Computed values

NaAgSbBr6 in P312 was studied in HSE06, where its largest magnitude of the magnetisation integrated over one Sb-centred atomic sphere equals 0.15 Bohr magnetons and its largest magnitude of the magnetisation integrated over one Br-centred atomic sphere equals 0.10 Bohr magnetons. La₂CuAu in Pmc2₁ was studied in r2SCAN, where its mean La Bader volume equals 25.3 Å³, its mean Cu Bader volume equals 24.1 Å³ and its mean Au Bader volume equals 30.8 Å³. Within r2SCAN, Rh6PdPt in C2/m is found to have a Rh 4d electron count per atom (filled states) of 8.2, an E_F-referenced center of mass of the occupied Rh 4d partial DOS of -2.95 eV, a Pd 4d electron count per atom (filled states) of 9.1, an E_F-referenced center of mass of the occupied Pd 4d partial DOS of -3.49 eV, a Pt 5d electron count per atom (filled states) of 8.8 and an E_F-referenced center of mass of the occupied Pt 5d partial DOS of -4.10 eV. Within r2SCAN, LaPtCuAl₅ in Imm2 is found to have a Cu 3d electron count per atom (filled states) of 9.7, an E_F-referenced center of mass of the occupied Cu 3d partial DOS of -4.17 eV, an Al 3p electron count per atom (filled states) of 2.2 and an E_F-referenced center of mass of the occupied Al 3p partial DOS of -3.74 eV. Within r2SCAN, CaU₂O₇ in R3̄m is found to have an atomic volume of 12.8 Å^3/atom. Mg₈RhIr₂ in Immm was studied in r2SCAN, where its mean Bader charge on magnesium atoms equals 1.50 e, its mean Bader charge on rhodium atoms equals -3.95 e and its mean Bader charge on iridium atoms equals -4.01 e. CaGe2O5 in Pbam was studied in r2SCAN, where its Ge 4s electron count per atom (filled states) equals 0.6, its centroid of the occupied Ge 4s PDOS (E_VBM = 0) equals -7.31 eV, its Ge 4p electron count per atom (filled states) equals 1.0, its centroid of the occupied Ge 4p PDOS (E_VBM = 0) equals -4.16 eV, its O 2p electron count per atom (filled states) equals 5.1 and its centroid of the occupied O 2p PDOS (E_VBM = 0) equals -2.14 eV. CsCuHgS₂ in P2/c was studied in r²SCAN+rVV10, where its distance to the convex hull equals 47 meV/atom, its cohesion energy equals 3.02 eV atom⁻¹, its D_calc equals 5.78 g/cm³ and its spin-orbit-corrected formation energy per atom equals -0.659 eV atom⁻¹. Ca₃Cu₂Al₄ in C2/m was studied in r2SCAN, where its stiffness coefficient c46 equals -1.4 GPa. Within r2SCAN, TiCr₆Mn₂ in C2/m is found to have a worst-axis ρ_0λ of 48.5 ×10⁻¹⁶ Ω m². Mg₄TiRh₅ in P4/mmm was studied in r2SCAN, where its worst-axis ρ_0λ equals 14.3 ×10⁻¹⁶ Ω m². Ba₂Cu₂CrF₁₂ in P1̄ was studied in r²SCAN+U, where its largest spin magnetic moment in an atom-centered sphere equals 1.70 Bohr magnetons. Within r²SCAN+rVV10, tin ditelluride in Pbca is found to have an E_F-referenced center of mass of the occupied Te 5p partial DOS of -3.60 eV. In₅Se₅Cl in P2₁/m was studied in r²SCAN+rVV10, where its bulk/shear modulus ratio equals 2.02, its longitudinal acoustic velocity equals 3.26 km s⁻¹, its transverse speed of sound equals 1.78 km s⁻¹, its mean sound velocity v_m equals 1.99 km s⁻¹, its Debye characteristic temperature equals 199 K and its minimum lattice thermal conductivity equals 0.43 W m⁻¹ K⁻¹. Ag₃Au₂Zn₂ in Immm was studied in r2SCAN, where its nearest-neighbour Au–Zn distance equals 2.58 angstrom, its nearest-neighbour Ag–Zn distance equals 2.67 angstrom and its distance between nearest silver atoms equals 2.90 angstrom. Within r2SCAN, FeNi₂ in Immm is found to have an unscreened Drude ħω_p of 6.56 eV, a minimum unscreened ħω_p over polarizations of 6.18 eV, an energy of the lowest plasmon mode of 11.55 eV, a Q_LSP (−ε′/ε″) at 633 nm of 0.29, a solar absorptance of an opaque sample of 33 % and a T_vis of a 10 nm film of 16 %.